Computed values

r2SCAN gives Ce3B2N4 (Immm, no. 71) (remark: the magnetic order is undecided) a net moment of 0.2 μB per atom.
r2SCAN gives Mg2AlCr3S8 (R-3m, no. 166) a net moment of 0.0 μB per atom.
r2SCAN predicts that La4Pt2Bi (I-42d, no. 122) has a net moment of 0.0 μB per atom.
r2SCAN predicts that ScInN2 (Pmma, no. 51) has a net moment of 0.0 μB per atom.
r2SCAN gives δ-Ce11O20 (remark: the magnetic order is undecided) a net moment of 0.1 μB per atom.
r2SCAN gives Sc5Cd4 (P63/mcm, no. 193) a net moment of 0.0 μB per atom.
PBEsol predicts that LaPt5Ge3 (Cmcm, no. 63) has a net moment of 0.0 μB per atom.
r2SCAN gives La2MgNi2 (P4/mbm, no. 127) a net moment of 0.0 μB per atom.
r2SCAN+rVV10 predicts that Sn16Sb(BF4)7F28 (Cm, no. 8) has a net moment of 0.0 μB per atom.
r2SCAN+rVV10 gives SnSbTe3 (R-3, no. 148) a net moment of 0.0 μB per atom.
r2SCAN+rVV10 gives BaCa3Ti4O12 (I4mm, no. 107) a net moment of 0.0 μB per atom.
r2SCAN predicts that YAu3Ga (Pnma, no. 62) has a net moment of 0.0 μB per atom.
r2SCAN gives ZrIrAs (Pnma, no. 62) a net moment of 0.0 μB per atom.
r2SCAN+rVV10 predicts that KSnAs (P63mc, no. 186) has a net moment of 0.0 μB per atom.
r2SCAN gives Cu2ZnIn2S5 (C2221, no. 20) a net moment of 0.0 μB per atom.
r2SCAN predicts that Li4Hf2Si3O12 (R-3c, no. 167) has a net moment of 0.0 μB per atom.
r2SCAN gives Zn2Ge2AsP3 (C2, no. 5) a net moment of 0.0 μB per atom.
r2SCAN gives MgCu7Al5 (Imm2, no. 44) a net moment of 0.0 μB per atom.
r2SCAN+rVV10 predicts that SrTa2O6 (Pm-3, no. 200) has a net moment of 0.0 μB per atom.
r2SCAN+rVV10 gives ZrCu6Si2 (P4/mmm, no. 123) a net moment of 0.0 μB per atom.
r2SCAN predicts that TaTc (Pm-3m, no. 221) has a net moment of 0.0 μB per atom.
r2SCAN predicts that V5Al2 (C2/m, no. 12) has a net moment of 0.0 μB per atom.
r2SCAN predicts that La2Ni (Pnma) has a net moment of 0.0 μB per atom.
r2SCAN+rVV10 gives Sc2Ni2Sn (P4/mbm, no. 127) a net moment of 0.0 μB per atom.
r2SCAN gives Nd2InTe (R-3m, no. 166) (remark: 4f moments left out) a net moment of 0.0 μB per atom.
r2SCAN gives Ce2Pd9Sb3 (Cmcm, no. 63) a net moment of 0.0 μB per atom.
r2SCAN predicts that Sc3Rh5B2 (P4/mbm, no. 127) has a net moment of 0.0 μB per atom.
r2SCAN predicts that CaCuSb (P63/mmc) has a net moment of 0.0 μB per atom.
r2SCAN predicts that BaRh2B2 (I4/mmm) has a net moment of 0.0 μB per atom.
r2SCAN+rVV10 gives NbPd2Te3 (P21/m, no. 11) a net moment of 0.0 μB per atom.
r2SCANh gives Pb16HfTi15O48 (Fm-3m, no. 225) a net moment of 0.0 μB per atom.
r2SCAN gives Na3Ca3AlP4 (P63mc) a net moment of 0.0 μB per atom.